Within r2SCAN, the (0001) surface of Sc2HfB4O (space group R-3m, #166) is found to have a work function of 4.18 eV.
Within r2SCAN, the (101) surface of divanadium hydride (space group P4_2/mnm, #136) is found to have a work function of 4.03 eV.
Within r2SCAN, the (131) surface of MgAlB4 (space group Cmmm, #65) is found to have a work function of 4.27 eV.
Within r2SCAN+rVV10, the (010) surface of ScPtAl (space group Cmcm, #63) is found to have a work function of 2.43 eV.
Within r2SCAN, the (0001) surface of HfTa2As2Se (space group P-6m2) is found to have a work function of 5.01 eV.
The (100) surface of GeIrTe (space group P2_13, #198) was studied in r2SCAN+rVV10, where its work function equals 4.88 eV.
Within PBEsol, the (11-20) surface of Ni3Be4Si2 (space group R3m, #160) (no spin) is found to have a work function of 5.05 eV.
Within r2SCAN, the (20-21) surface of TiRuGe (space group P-62m, #189) is found to have a work function of 4.35 eV.
The (01-15) surface of Ca3YO4 (space group R-3m, #166) was studied in r2SCAN, where its work function equals 2.49 eV.
Within r2SCAN, the (100) surface of MgPd2Ag (space group I4/mmm) is found to have a work function of 4.37 eV.
Within r2SCAN, the (100) surface of Li4ZnGa2 (space group Cmcm, #63) is found to have a work function of 3.75 eV.
Within r2SCAN, the (221) surface of WMoTc2 (space group Fm-3m) is found to have a work function of 4.26 eV.